- NH₃-induced Ge-H cleavage in GeH(GeH₃)₂-H (Ge cluster model, aqueous), extra explicit H2O: 3, etchant: 1 mol/L, pathway: direct, no adduct: r²SCAN-D4/SMD//B3LYP-D4 (remark: this method missed its lab check; ωB97M-V's barriers for Ge and SiGe are far above those from measured etch rates) Gibbs energy barrier at 25 °C (largest rise from the reactants or any minimum reached first) 172.4 kJ/mol, log10 of the Eyring rate per bond in s⁻¹ (25 °C, 1 mol/L of etchant) -17.4
- HF₂⁻-mediated Si–Ge bond scission in the SiGe model cluster SiH(GeH₃)₂-GeH₃ in water, 3 additional explicit H₂O, etchant at 1 mol L⁻¹, associative reaction path: ωB97M-V/C-PCM//B3LYP-D4 (remark: this method missed its lab check; rough, as its top isn't a saddle; ωB97M-V's barriers for Ge and SiGe are far above those from measured etch rates) Gibbs energy barrier at 25 °C (largest rise from the reactants or any minimum reached first) 97.2 kJ/mol, log10 of the Eyring rate per bond in s⁻¹ (25 °C, 1 mol/L of etchant) -4.2
- Si–Si bond cleavage in the silicon cluster model Si(OH)₃-SiH₃ by two HF molecules in aqueous solution, associative route in 1 M pre-associated etchant with 3 extra explicit solvent waters: PBE0-D3(BJ)/SMD//B3LYP-D4 (remark: this method missed its lab check) Gibbs energy barrier at 25 °C (largest rise from the reactants or any minimum reached first) 81.7 kJ/mol, log10 of the Eyring rate per bond in s⁻¹ (25 °C, 1 mol/L of preassociated etchant) -1.5
- the aqueous cleavage of the Si-N bond of Si(NH2)3-NHSiH3 (a cluster model of silicon nitride) by HCl, 3 further explicit waters, etchant at 1 mol/L, its parts already together, associative path: DLPNO-CCSD(T)/CBS//B3LYP-D4 plus ωB97M-V/SMD solvation (remark: this method missed its lab check; probably overstates the barrier, as another protonated group would leave first; ωB97M-V's Si-N barriers are far below those from measured etch rates) Gibbs energy barrier at 25 °C (largest rise from the reactants or any minimum reached first, even off the path) 139.2 kJ/mol, log10 of the Eyring rate per bond in s⁻¹ (25 °C, 1 mol/L of preassociated etchant) -11.6
- aqueous cleavage of the Si-H bond of Si(SiH3)3-H (a cluster model of silicon) by two HF, 3 additional explicit water molecules, 1 M preassociated etchant, direct pathway without adduct formation: ωB97M-V/SMD//B3LYP-D4 (remark: this method missed its lab check) Gibbs energy barrier at 25 °C (largest rise from the reactants or any minimum reached first) 101.2 kJ/mol, log10 of the Eyring rate per bond in s⁻¹ (25 °C, 1 mol/L of preassociated etchant) -4.9
- combined attack of H₃PO₄ and H₃O⁺ on a Si(OH)₂F-OSi(OH)₃ cluster representing SiO₂ with Si–O bond rupture in aqueous medium, extra explicit H2O: 3, etchant: 1 mol/L, preassociated, mechanism: associative, path: alternative to lowest found: ωB97M-V/C-PCM//B3LYP-D4 (remark: this method missed its lab check) Gibbs energy barrier at 25 °C (largest rise from the reactants or any minimum reached first) 62.0 kJ/mol
- Ge–H oxidation in Ge(SiH₃)(OH)₂–H (SiGe model cluster) by HO₂⁻(aq), one-step oxidation, [etchant] = 1 M, 3 extra explicit H2O: PBE0-D3(BJ)/SMD//B3LYP-D4 (remark: this method missed its lab check; ωB97M-V's barriers for Ge and SiGe are far above those from measured etch rates) Gibbs energy barrier at 25 °C (largest rise from the reactants or any minimum reached first) 86.4 kJ/mol, log10 of the Eyring rate per bond in s⁻¹ (25 °C, 1 mol/L of etchant) -2.4
- the aqueous cleavage of the Ge-Ge bond of GeH(SiH3)2-GeH3 (a cluster model of SiGe) by F⁻, 3 further explicit waters, etchant at 1 mol/L, direct path with no adduct: ωB97M-V/SMD//B3LYP-D4 (remark: this method missed its lab check; ωB97M-V's barriers for Ge and SiGe are far above those from measured etch rates) Gibbs energy barrier at 25 °C (largest rise from the reactants or any minimum reached first) 164.0 kJ/mol, log10 of the Eyring rate per bond in s⁻¹ (25 °C, 1 mol/L of etchant) -15.9, log10 of the second-order Eyring rate constant per bond in L mol⁻¹ s⁻¹ (25 °C, dilute limit) -15.9